bare (0001)-oriented cobalt surface, surface Co atom (bonded to 9 Co, and to C of the adsorbate; level with the adsorbate-free surface's top heavy atom) beside intact adsorbed RuCp2, surface coverage 1.19 nm⁻² by r2SCAN ΔSCF on r2SCAN+rVV10 geometries (remark: its lab check passed, but had no case like this; partly dissociated, with a bond stretched by over 18%; its calibration, in a metal, may not carry over; at best metastable, as a reacted form is lower; about the mean of a spin-split line) => Co 2p3/2 binding energy (referenced to the Fermi level, calibrated to one measured line) 778.30 eV